Computed values

compound & symmetry & system & theory & binding energy of the lowest direct exciton [eV] & energy of the lowest bright exciton [eV] & refractive index at 589 nm with excitons \\
\hline
mercury(II) molybdate & C2/c & +1.2% (100) biaxial strain & HSE06+BSE & 0.671 & 3.420 & 2.362 \\